LuN (space group Fm-3m), (110) surface, 10.1 Å film
functional: PBE
E_surf: 2.47 J/m^2

CoCuSn2 (space group P-3m1), (10-10) surface, 13.8 Å film
functional: RPBE
remark: doubtful: it includes the strain energy of another functional's geometry
E_surf: 1.06 J/m^2

(11-20) hexagonal hafnium monosilicide surface (space group P6_3/mmc), 13.1 Å thin film
functional: PBEsol
remark: doubtful: it includes the strain energy of another functional's geometry
E_surf: 1.82 J/m^2

(010) orthorhombic titanium monosilicide surface (space group Cmmm), 4.1 Å thin film
functional: PBEsol
E_surf: 1.28 J/m^2